r²SCAN predicts that a Ga atom (bonded to 4 O; 3.82 Å from the defect) at interstitial H (charge +1; as a hydroxyl; nearest metals Ga at 2.4 Å, Ga at 2.4 Å, Zn at 2.5 Å, Zn at 2.6 Å and Zn at 2.9 Å) in non-crystalline Ga-Zn oxide of metal composition Ga:Zn = 1:1 (remark: such values missed their lab check; a learned potential made the glass) has a C_Q (e²qQ/h) of ⁷¹Ga of 22.8 MHz and an electric field gradient asymmetry parameter of 0.53.
LAK on r2SCAN geometries predicts that a Ga atom (bonded to 4 O; to 5 O without the defect; 2.16 Å from the defect) at an O vacancy (charge +2; the missing O was bonded to 3 Ga; nearest metals Ga at 1.9 Å, Ga at 2.2 Å, Ga at 2.8 Å, Ga at 3.0 Å and Ga at 3.3 Å) in amorphous In-Ga oxide (In:Ga = 1:5) (remark: such values missed their lab check; a learned potential made the glass; includes a lasting rearrangement of the glass) has a C_Q (e²qQ/h) of ⁷¹Ga of -15.3 MHz.
HSE06 on r2SCAN geometries predicts that a Ga atom (with a share of the trapped electrons; neighbours O at 1.84, 1.87 and 1.98 Å; nearest metal Ga at 2.43 Å; 1.54 Å from the defect) at an O vacancy holding one H (charge -1; as H on metal; the missing O was bonded to 3 Ga; nearest metals Ga at 1.5 Å, Ga at 1.5 Å, Ga at 1.8 Å, Ga at 3.3 Å and Ga at 3.5 Å) in amorphous Ga-Zn oxide (Ga:Zn = 5:1) (remark: such values missed their lab check; a learned potential made the glass; metals trap two of the electrons) has a C_Q (e²qQ/h) of ⁷¹Ga of 21.4 MHz and an electric field gradient asymmetry parameter of 0.76.
r²SCAN gives a Ga atom (bonded to 4 O at 1.83 to 1.87 Å) (the 3rd highest in coupling of 3 such) in amorphous Ga-Zn oxide (Ga:Zn = 1:2) (defect-free, quenched sample 5) (remark: such values missed their lab check; a learned potential made the glass; the sign means little, as η is near 1) a C_Q (e²qQ/h) of ⁷¹Ga of -8.6 MHz and an electric field gradient asymmetry parameter of 0.97.
r²SCAN predicts that a Ga atom (bonded to 4 O at 1.82 to 1.89 Å) in In-Ga-Zn oxide (amorphous, 2:3:1 metal atomic ratio) (defect-free, quenched sample 6) (remark: such values missed their lab check; a learned potential made the glass) has a C_Q (e²qQ/h) of ⁷¹Ga of 8.8 MHz and an electric field gradient asymmetry parameter of 0.82.
HSE06 on r2SCAN geometries predicts that a Ga atom (bonded to 5 O and 1 H; to 5 O without the defect; 1.95 Å from the defect) at interstitial H (charge -1; as H on metal; nearest metals Ga at 1.6 Å, Ga at 2.0 Å, Ga at 2.9 Å, Ga at 3.0 Å and In at 3.1 Å) in non-crystalline In-Ga oxide of metal composition In:Ga = 1:2 (remark: such values missed their lab check; a learned potential made the glass; usually not the lowest form at this charge) has a C_Q (e²qQ/h) of ⁷¹Ga of -18.6 MHz.
r²SCAN gives a Ga atom (bonded to 4 O; 3.93 Å from the defect) at interstitial H (charge -1; as a hydroxyl; nearest metals Ga at 2.3 Å, Zn at 2.6 Å, In at 2.7 Å, Ga at 2.7 Å and Ga at 3.0 Å) in In-Ga-Zn oxide (amorphous, 3:2:1 metal atomic ratio) (remark: such values missed their lab check; a learned potential made the glass; it may ionize in a larger cell; metals trap two of the electrons, and in HSE06 such forms are almost never as stable as charge +1) a C_Q (e²qQ/h) of ⁷¹Ga of -16.9 MHz and an electric field gradient asymmetry parameter of 0.14.
r²SCAN predicts that a Ga atom (bonded to 4 O; 2.56 Å from the defect) at interstitial H (charge +1; as a hydroxyl; nearest metals Zn at 2.3 Å, Ga at 2.6 Å, Ga at 2.7 Å, In at 2.9 Å and Zn at 2.9 Å) in In-Ga-Zn oxide (amorphous, 1:1:4 metal atomic ratio) (remark: such values missed their lab check; a learned potential made the glass) has a C_Q (e²qQ/h) of ⁷¹Ga of -8.1 MHz and an electric field gradient asymmetry parameter of 0.66.